Within ωB97X-D3(BJ), the gas-phase protolysis WBr5 + (CH3)2NNH2 → W(CH3N(CH3)NH)Br4 + HBr is found to have a length of the new tungsten–nitrogen bond in the first reaction product of 1.88 angstrom, a MBO(W–N) for the new bond in the first product of 1.75, a net atomic charge of W in the first product by Hirshfeld partitioning of 0.44 e, a r_H–Br (new bond in product 2) of 1.42 angstrom and a Mayer bond order between the newly bonded H and Br atoms in the second product of 0.99.
Within B3LYP-D4/C-PCM, TS1 of aqueous W-N scission by HCl in the surface-oxidised W nitride cluster model WO2(OH)-NHWO2OH (3 further explicit waters, etchant at 1 mol/L, its parts already together, a path on which the metal first binds the new group; at this point: W-Cl forms) is found to have a W–N_LG distance (LG: leaving group) of 2.163 angstrom, an unsigned wavenumber of the imaginary mode of 55 cm^-1, a forming W–Cl bond distance of 3.537 angstrom and an angle between the forming bond and the leaving-group bond of 66 °.